Computed values

Task: estimate the r²SCAN result for BiKS$_2$ (No. 166).
Answer: formation energy -0.95 eV per atom

Task: estimate the PET-OMat-S (machine-learned potential) result for CGeInV (No. 160).
Answer: average volume per atom 19.5 Å³/atom

Q: What does GGA-PBEsol give for Ge$_3$S$_3$Sb$_2$Te$_3$ (No. 8)?
A: The calculated E$_g$ (direct) is 0.291 eV.

Task: estimate the GGA-PBEsol result for CdCu$_2$S$_4$Sn (No. 164) (at 5 GPa).
Answer: average volume per atom 20.8 Å³/atom